Simulation summary

amorphous InGaZnO4 (cooled at 3 K/ps), O atom (bonded to 2 In, 1 Ga and 1 Zn; 3.77 Å from the defect) at an O vacancy (charge +2; the missing O was bonded to 3 In; nearest metals In at 2.2 Å, In at 2.3 Å, In at 2.4 Å, Zn at 2.8 Å and Ga at 3.4 Å); r2SCAN (remark: such values missed their lab check; a learned potential made the glass; includes a lasting rearrangement of the glass); nuclear quadrupole coupling constant C_Q of ¹⁷O -2.84 MHz; quadrupolar asymmetry parameter ηQ 0.74